r2SCAN ΔSCF on r2SCAN+rVV10 geometries run on β-Si3N4 (0001) facet functionalized with NH2 at 6.0/nm² and NH at 6.0/nm², Mo atom (in F4H3MoN2; bonded to 4 F and N, and to N of the surface) of the adsorbed product of the step N-MoF5* + N2H4 → N-MoF4(NHNH2)* + HF (earlier: MoF6 binds at N-H and loses F as HF), 0.67 nm⁻² coverage (remark: not checked against measurements; the product may have lower forms; less sure, as electrons probably drifted into a level that the hole pulls down; functionals disagree widely; less sure for a transition metal in a compound) finished: Mo 3d5/2 XPS peak shift in binding energy, referenced to Mo with 6 bonded F neighbours in MoF6 vapour = -8.45 eV, final-state effect on the Mo 3d5/2 core-electron binding energy shift from Mo bonded to 6 F in gaseous MoF6 = -2.45 eV
transition-state theory on ωB97M-V//r2SCAN+rVV10 run on monoclinic ZrO2(-111), hydroxylated (4.5 bridging OH per nm²), reaction O-H* + HfCl4 → O-HfCl3* + HCl at a full inhibitor layer of acetylacetone (enol) (bound by Hacac + OH* → C5H7O2* + H2O; 3.0 per nm²), less one molecule per cell,, in-plane cell area 1.33 nm², pressure of the gas 10 Pa (remark: not checked against measurements; a lower path may exist; from a constrained structure, not a true saddle; the reference layer relaxed to a lower form; the top may be a constrained point on the way into the layer; with estimated vibrations) finished: lg(r_net / s⁻¹) per site, competing pathways excluded, T = 150 °C = 1.2, lg(r_net / s⁻¹) per site, competing pathways excluded, T = 250 °C = 3.4, lg(r_net / s⁻¹) per site, competing pathways excluded, T = 350 °C = 4.0
PBEsol (partly with r2SCAN force constants) + T-matrix and Boltzmann transport run on α-aluminium oxide (R-3c), P-on-O substitution (P(O)), defect conc. 1E20/cm³, zero charge, 1 unpaired e⁻, directional avg. (remark: the same calculation in r2SCAN missed its lab check; leaves out scattering by the defect's spin or reorientation) finished: phonon thermal conductivity at room temperature with mean free paths limited to 20 nm by boundary scattering = 10.2 W m⁻¹ K⁻¹, phonon thermal conductivity at room temperature with mean free paths limited to 100 nm by boundary scattering = 15.7 W m⁻¹ K⁻¹, phonon thermal conductivity at room temperature with mean free paths limited to 1000 nm by boundary scattering = 22.9 W m⁻¹ K⁻¹
r2SCAN-D4//ωB97X-D3(BJ) run on gas-phase electron-impact dissociative ionization SnF3I + e⁻ → I⁺ + SnF3 + 2e⁻ (remark: not checked against measurements) finished: thermochemical reaction threshold ΔE(0 K) = 12.80 eV
TASK run on N vacancy near the Si3N4/polar-Al0.25Ga0.75N interfaces, N-face (000-1) Al0.25Ga0.75N/a-Si3N4 interface 2, site 1.8 Å into the Si3N4, bonded to 3 Si (remark: one site in one model; the same calculation in HSE06 missed its lab check) finished: Fermi level position above the Al0.25Ga0.75N VBM where the stable charge state changes between +2 and +1 = 1.68 eV, Fermi level position above the Al0.25Ga0.75N VBM where the stable charge state changes between +1 and -1 = 2.28 eV
DFT (PBEsol) run on La3Ga4Cl (I4/mcm), r2SCAN structure finished: product of bulk resistivity and electron mean free path for current along a, with constant mean free path = 36.6 ×10⁻¹⁶ Ω m², product of bulk resistivity and electron mean free path for current along c, with constant mean free path = 24.6 ×10⁻¹⁶ Ω m², ratio λ/⟨σ⟩ of mean free path to direction-averaged conductivity (constant λ) = 31.5 ×10⁻¹⁶ Ω m²
DD-r2SCAN run on ordered Hf0.5Zr0.5O2 (Pc), C–N complex (C(O)–N(O)), chemically ordered alloy, most stable configuration at every charge state (remark: the supercell may bias an open shell's anisotropy; not checked against measurements) finished: lowest principal elastic dipole moment at charge 0 (positive sign: defect expands the lattice) = -11.9 eV, intermediate principal elastic dipole component, charge 0 (sign convention: positive = expansive) = 8.6 eV, elastic dipole tensor, max. principal value (q = 0, > 0 for expansion) = 18.5 eV
r2SCAN molecular dynamics run on clean Si(100)-p(2×2) asymmetric-dimer surface after addition of 10.2 Cl/nm², one impact of a neutral 25 eV Ar atom, incident along the normal, aimed at a point 0.1 Å from the middle of the widest gap between the top atoms, on a line that passes 0.29 Å from Cl 1.1 Å below the top and 0.60 Å from Si 3.0 Å below the top, slab at 0 K (remark: one trajectory, not a mean) finished: kinetic energy of the retained atoms at the end of the 462 fs run = 5.59 eV, increase in potential energy at the end of the 462 fs run = 11.09 eV, E_diss (damping into the surrounding solid, end of the 462 fs run) = 7.65 eV
PBE0-D3(BJ)//ωB97X-D3(BJ) run on gas-phase dissociation InCl3(OMe2) → InCl3 + Me2O (remark: not checked against measurements) finished: D_0 = 0.97 eV
HSE06 ΔSCF on r2SCAN geometries run on amorphous indium gallium oxide with an atomic In:Ga ratio of 1:5, Ga atom (with a share of the trapped electrons; neighbours O at 1.88, 1.91 and 2.11 Å; nearest metal Ga at 2.44 Å; 1.47 Å from the defect) at an O vacancy (charge 0; the missing O was bonded to 3 Ga; nearest metals Ga at 1.5 Å, Ga at 1.8 Å, Ga at 2.1 Å, Ga at 3.2 Å and Ga at 3.5 Å) (remark: not checked against measurements; a learned potential made the glass) finished: Ga 2p binding energy relative to the average for gallium in the defect-free film = -0.38 eV
RPBE//rev-vdW-DF2 run on surface decomposition of Al(C2H5)2F* to Al(C2H5)2* + F* on the Al termination of RuAl(100) finished: activation barrier relative to the adsorbed reactant = 0.89 eV, apparent activation energy relative to the gas-phase reactant = -0.12 eV
HSE06 at r2SCAN's lattice run on α-quartz silicon dioxide (P3_221), As–N complex (As(Si)–N(O)), charge +1, C1 symmetry, local vibrational mode: the only one, an asymmetric Si-N-As stretch, in a phonon gap (remark: its lab check passed, but had no case like this) finished: vibrational frequency in the harmonic approximation = 951 cm^-1